First-principles data

CdB2SiO6 (R-3, no. 148) / PBEsol / B0 171 GPa
Ba2FeInO6 (Fm-3m, no. 225) / HSEsol (remark: not the ground state) / B0 162 GPa
In3AlP2Sb2 (Cmm2, no. 35) / PBEsol / B0 55 GPa
BaRu2GeP (I4mm, no. 107) / HSE06 / B0 76 GPa
Zn4SSe2Te (I-42m) / PET-OMAD-S (machine-learned potential) / B0 61 GPa
LaAl2C2 (P-3m1) / HSE06 / B0 146 GPa
ScTiInAl (I4/mmm, no. 139) / PET-OMat-S (machine-learned potential) / B0 79 GPa
Ag2Pb2S3 (C2/m, no. 12) / PBEsol / B0 37 GPa
ScGa2AlN4 (I-4, no. 82) / MACE-MPA-0 (machine-learned potential) / B0 159 GPa
ZnSiN2 (R-3m) / PET-OMAD-S+D3(BJ) (machine-learned potential) / B0 265 GPa
In3GaAsBi3 (R3m, no. 160) / PET-OMat-S (machine-learned potential) / B0 33 GPa
Au4Cu (I4/mmm) / PBEsol / B0 174 GPa
Sc3Ir2Sn3 (P-62m, no. 189) / PET-OMat-S (machine-learned potential) / B0 101 GPa
TiSnS4 (I-4, no. 82) / PET-MAD-S 1.6+D3(BJ) (machine-learned potential) / B0 20 GPa
Mg2Zr2Ga (I4/mmm) / MACE-MPA-0 (machine-learned potential) / B0 66 GPa
V3CrW2 (Amm2, no. 38) / PBEsol / B0 250 GPa
Ag2Au2Al (C2/m, no. 12) / r2SCAN / B0 116 GPa
RbKLiRhH6 (P3m1, no. 156) / PET-OMAD-S (machine-learned potential) / B0 17 GPa
hexagonal diamond Si (P63/mmc) / r2SCAN / B0 97 GPa; vs observed: Si (phase not stated): bulk modulus = 99.2 GPa (single crystal, 77.2 K, from single-crystal elastic constants)
Ba2TiS2Se2 (I4/mmm, no. 139) / PBEsol / B0 58 GPa
CuIn3N2S2 (P-4m2, no. 115) / HSE06 / B0 100 GPa
LaCuSb (P63/mmc, no. 194) / PBEsol / B0 82 GPa
Li6NCl3 (P-3m1, no. 164) / MACE-MPA-0 (machine-learned potential) / B0 34 GPa
MoTeS4 (P2/m, no. 10) / rVV10 (remark: doubtful: it relaxed to a cell whose proportions differ from the given one's by over 8%) / B0 38 GPa
Hg4SSeTe2 (P3m1, no. 156) / PET-MAD-S 1.6 (machine-learned potential) / B0 42 GPa
NaBO2 (I-42d, no. 122) / MACE-MPA-0 (machine-learned potential) / B0 153 GPa
AuZn2AlTe4 (I-42m, no. 121) / optPBE-vdW / B0 44 GPa
Bi2O2Se (I4/mmm, no. 139) / PBEsol / B0 88 GPa
NaScMnCl6 (P312, no. 149) / PBEsol / B0 22 GPa
TiAu2Cu (P4/mmm, no. 123) / PBEsol / B0 157 GPa
BaBi2S4 (R-3m, no. 166) / rVV10 / B0 40 GPa
LiVS3 (Cm, no. 8) / optB88-vdW / B0 26 GPa